Computed values

Within optB88-vdW, Mo₃Ta₈V (I4mm, tetragonal) (remark: doubtful: it includes the strain energy of another functional's geometry) is found to have an energy relative to the composition-weighted average of Ta₂Mo and Ta₂V in their P4/mmm forms of 0.600 meV atom⁻¹.